With r2SCAN, we obtain for the (100) surface of Si3C2Ge (I-4m2) (4.9 Å film) a WF of 5.1 eV.

Calculations on ordered In0.2Al0.8Sb (R3m) with PET-OMat-S (machine-learned potential) yield an enthalpy of formation of -0.1 eV atom⁻¹.

Calculations on chalcopyrite CdSnAs2 (I-42d) with PET-OMat-S (machine-learned potential) yield a cell volume per atom of 30 Å³ per atom.

With HSEsol, we obtain for a two-dimensional structure of ordered PdTe0.5Se1.5 (P2_1) (number of layers: 2) (remark: doubtful) an E_vac − E_VBM of 5.4 eV.

Calculations on the TiNbO4(010) surface (Cmmm) (13.5 Å thick film) with r2SCAN yield a γ_surf of 0.6 J m⁻².

With r2SCAN, we obtain for the ordered Cd0.5Hg0.5Se0.25Te0.75(11-20) surface (R3m) (4.6 Å thick film) a calculated minimum direct band gap of 1.812 eV.

Calculations on ordered TaAs0.5P0.5 (Imm2) with PBE yield a lattice parameter a of 3.378 Å, a b lattice parameter of 3.418 Å, a cell length c of 11.59 Å, a mass density of 11.61 g/cm3, an average nearest-neighbor distance of 2.559 Å and a separation of the closest pair of atoms of 2.530 Å.

With PBEsol, we obtain for Cd3WN4 (Pmn2_1) (remark: doubtful) a hole effective mass (harmonic mean over directions) of 1.279 m_0.

With MACE-MPA-0 (machine-learned potential), we obtain for niobium incorporated on the tantalum sublattice (Nb_Ta) (8-fold site) in Ta2Se (P4/nmm) (1/16 substitution) (remark: doubtful: it includes the strain energy of another functional's geometry) a substitution energy of -0.3 eV.

Calculations on InGa2AlO6 (R3) with LDA yield a hole effective mass (harmonic mean over directions) of 1.607 m_0, an arithmetic mean of the Voigt and Reuss shear moduli of 100.3 GPa, a modulus of elasticity (Hill average) of 260.9 GPa, a c11 of 397.3 GPa, a c12 of 176.8 GPa and a c13 of 126.6 GPa.

Calculations on Ti4Co3IrSb4 (P-43m) with PBEsol yield an average electron effective mass of 1.76 m_0.

With PET-OMat-S (machine-learned potential), we obtain for Ta2W3Mo2 (Fmm2) an arithmetic mean of the Voigt and Reuss shear moduli of 96.36 GPa, a modulus of elasticity (Hill average) of 256.2 GPa and a ν_VRH of 0.329.